Q: What does r²SCAN give for HgCd₂Mg₂Te₃Se₂ [C2, No. 5]?
A: The ρ is 5.279 g/cm^3, the average nearest-neighbor distance is 2.670 Å, the a is 14.15 Å, the lattice parameter b is 6.341 Å, the unit-cell edge length c is 10.02 Å and the lattice angle β of the conventional cell is 134.8 °.

Q: What does GGA-PBE give for the (10-10) surface of anti-CdI2-type Ti2O [P-3m1] (15.5 Å film)?
A: The density of states within about 0.2 eV of the Fermi energy is 0.939 states/eV per atom.

Q: What does GGA-PBE give for a (100)-oriented surface of AuCoSi₂ [Pmn2₁, No. 31] (10.5 Å thick)?
A: The density of states within about 0.2 eV of the Fermi energy is 0.520 states/eV per atom.

Task: estimate the HSE06@PBE result for SnPtS4 [C2/m].
Answer: computed energy gap 1.6 eV

Q: What does GGA-PBE give for In2SeS [R3m]?
A: The computed lowest direct bandgap is 0.548 eV.

Q: What does PBE0@PBE give for a (112̄0)-oriented surface of HgCdS₂ [R3m, No. 160] (8.4 Å thick)?
A: The E_vac − E_CBM is 4.2 eV.

Task: estimate the GGA-PBEsol result for TaNb5C6 [P-6].
Answer: density of states within about 0.4 eV of the Fermi energy 0.553 states/eV per atom

Task: estimate the vdW-DF-C09 result for the In_Sn defect in SnSb₂Se₂Te₂ [R3m, No. 160] (site fraction 1/4) (remark: doubtful: it includes the strain energy of another functional's geometry).
Answer: substitution energy E_sub 0.1 eV

Task: estimate the GGA-PBE result for a neutral In-on-Sc antisite in ScCdInO4 [Imma] (28-atom cell).
Answer: mean outward displacement of first-shell atoms from the defect site 0.058 Å and maximum atomic displacement in the host lattice 0.064 Å

Q: What does PW91 give for a (112̄0)-oriented surface of Zn₂SSe [R3m, No. 160] (5.8 Å thick)?
A: The VBM depth below vacuum is 5.8 eV.

Q: What does revTPSS give for SnGeO4 [Cmmm] (remark: doubtful: it includes the strain energy of another functional's geometry)?
A: The ΔH_f is -1.7 eV per atom.

Task: estimate the GGA-PBEsol result for a (110)-oriented surface of B2 ZnAu (6.7 Å thick) (remark: doubtful: it includes the strain energy of another functional's geometry).
Answer: surface energy per unit area 1.0 J/m²

Task: estimate the optB88-vdW result for the Al_Cd defect in ZnCdTe₂ [R3m, No. 160] (14.3% Al doping).
Answer: computed width of the largest electronic gap close to E_F 0.695 eV and computed gap between the highest occupied and lowest unoccupied levels 0.000 eV

Q: What does GGA-PBEsol give for the N_O defect (site 2 of 2) in barium zirconate (BaZrO₃) [Cmmm, No. 65] (16.7% N doping, +0.8% biaxial strain in the (110) plane)?
A: The net spin magnetisation per cell is 1 μ_B and the maximum local spin moment is 0.618 μ_B.

Task: estimate the GGA-PBE result for the Inᵢ (q = 0) defect in Al₄In [I4/mmm, No. 139] (periodic cell with 25 atoms).
Answer: maximum atomic displacement in the host lattice 1.117 Å

Q: What does GGA-PBE give for the Va_Pt (q = 0) defect in MnP-type platinum silicide ((001)-oriented, in-plane biaxial strain of -2%, supercell size 32 atoms)?
A: The density of states within about 0.4 eV of the Fermi energy is 0.246 states/eV per atom.